Calculated properties

Crystal, Case, Method, Remark, log10 uptake rate on W(110) minus log10 uptake rate on Si3N4 at 250 °C, log10 uptake rate on W(110) minus log10 uptake rate on Si3N4 at 400 °C, log10 uptake rate on W(110) minus log10 uptake rate on Si3N4 at 550 °C
pristine W(110) compared with an amorphous Si3N4 surface carrying 4.3 NH2 and 4.3 NH groups per nm², "initial uptake of MoCl5 after the inhibitor 1-hexene (100 Pa; a full layer wherever it stays), precursor partial pressure 10 Pa", transition-state theory on optB88-vdW//r²SCAN+rVV10 (no better than guessing on published processes), "r2SCAN+rVV10 missed its lab check on sticking probabilities; first steps on ideal surfaces, not a film's selectivity; one patch of a glass that a learned potential made; the slab has a lower form; this approach missed its lab check on selectivity; uptake on Si3N4 may be too high; uptake on W(110) is rough", 0.0, 0.0, 0.4